BeGeN2 (I-42d), (110) surface, ending in BeGeN2 over BeGeN2 by r2SCAN -> E_surf 2.32 J m-2
yttrium iron antimonide (Y6FeSb2) (No. 189), (10-10) surface plane, terminated by Y over Sb and Y by r2SCAN+rVV10 -> surface relaxation Δz of the outer Y atoms (relative to the slab center, outward positive) -0.18 Å
Ba2VN3 (Cmce), interstitial V by r2SCAN with HSE06 band edges (remark: further charges may be stable) -> unpaired-electron count n_unp at a net charge of +5 0.00, unpaired-electron count n_unp at a net charge of +2 3
zircon-type O4SiZr, diffusion of the C_O-V_O complex, 2- charge state by r2SCAN -> 3D migration energy barrier E_m 3.95 eV, highest solute-jump saddle-point energy E_sp 3.95 eV